{"compound": "CaF2-type nickel disilicide", "system": "point defect Si_i×, 24-atom cell", "method": "optB88-vdW", "near-Fermi-level density of states (DOS, window half-width ≈ 0.4 eV) [states/eV per atom]": 0.318}
{"compound": "SnCdPbTe3", "space_group": "P3m1, trigonal", "system": "point defect V_Te× (next to 3 Pb and 3 Sn), 24-atom cell", "method": "DFT-LDA", "near-Fermi-level density of states (DOS, window half-width ≈ 0.4 eV) [states/eV per atom]": 0.312}
{"compound": "Ti3VSi4", "space_group": "Pmmm, orthorhombic", "method": "DFT (r2SCAN)", "near-Fermi-level density of states (DOS, window half-width ≈ 0.4 eV) [states/eV per atom]": 0.589}
{"compound": "Si5C4Ge", "space_group": "Cm", "method": "DFT (PBEsol)", "remark": "doubtful: it relaxed to a cell whose proportions differ from the given one's by over 8%", "near-Fermi-level density of states (DOS, window half-width ≈ 0.4 eV) [states/eV per atom]": 0.094}
{"compound": "ScZrCu2", "space_group": "P4/mmm", "system": "neutral Zr vacancy, 32-atom cell", "method": "DFT (r2SCAN)", "near-Fermi-level density of states (DOS, window half-width ≈ 0.4 eV) [states/eV per atom]": 0.875}
{"compound": "Zn2Ag", "space_group": "P63/mmc, hexagonal", "method": "WC", "remark": "doubtful", "near-Fermi-level density of states (DOS, window half-width ≈ 0.4 eV) [states/eV per atom]": 0.208}
{"compound": "Ga4In2AsSb5", "space_group": "Pm, monoclinic", "system": "point defect V_Ga× (site 3 of 4), 24-atom cell", "method": "DFT (PBEsol)", "near-Fermi-level density of states (DOS, window half-width ≈ 0.4 eV) [states/eV per atom]": 0.204}
{"compound": "Sn2Ge3Si7", "space_group": "P3m1, trigonal", "method": "DFT (PBEsol)", "near-Fermi-level density of states (DOS, window half-width ≈ 0.4 eV) [states/eV per atom]": 0.131}
{"compound": "PdSe (palladium(II) selenide)", "space_group": "P63/mmc, hexagonal", "method": "DFT (r2SCAN)", "near-Fermi-level density of states (DOS, window half-width ≈ 0.4 eV) [states/eV per atom]": 0.508}
{"compound": "1T-vanadium disulfide", "system": "point defect Te_S, 1 in 18", "method": "r²SCAN+D3(BJ)", "near-Fermi-level density of states (DOS, window half-width ≈ 0.4 eV) [states/eV per atom]": 0.612}
{"compound": "La2ScTl9", "space_group": "P-3m1", "method": "PW91", "near-Fermi-level density of states (DOS, window half-width ≈ 0.4 eV) [states/eV per atom]": 0.576}
{"compound": "CoFe3", "space_group": "P4/mmm, tetragonal", "method": "LDA (VWN)", "near-Fermi-level density of states (DOS, window half-width ≈ 0.4 eV) [states/eV per atom]": 0.851, "spin polarisation of the electronic states near the Fermi level [%]": 1.97, "highest spin magnetic moment among all atomic sites [Bohr magnetons]": 2.498}
{"compound": "Fe7Co", "space_group": "Im-3m", "system": "Pt substituting for Co, 1 in 4", "method": "DFT (PBE)", "near-Fermi-level density of states (DOS, window half-width ≈ 0.4 eV) [states/eV per atom]": 0.726, "spin polarisation of the electronic states near the Fermi level [%]": -3.21, "net spin magnetization integrated over the cell [Bohr magnetons]": 75.67, "highest spin magnetic moment among all atomic sites [Bohr magnetons]": 2.604}
{"compound": "InZr2N MAX phase", "system": "point defect Ge_In, 1 in 8", "method": "DFT (PBEsol)", "near-Fermi-level density of states (DOS, window half-width ≈ 0.4 eV) [states/eV per atom]": 0.400}
{"compound": "Sn2S3Te", "space_group": "P3m1, trigonal", "system": "point defect Bi_Te, 1 in 4", "method": "r²SCAN+rVV10", "near-Fermi-level density of states (DOS, window half-width ≈ 0.4 eV) [states/eV per atom]": 0.259}
{"compound": "SnSi4C3Ge2", "space_group": "P3m1, trigonal", "system": "point defect Sn_Si× (site 3 of 4), 30-atom cell", "method": "DFT (PBEsol)", "near-Fermi-level density of states (DOS, window half-width ≈ 0.4 eV) [states/eV per atom]": 0.174}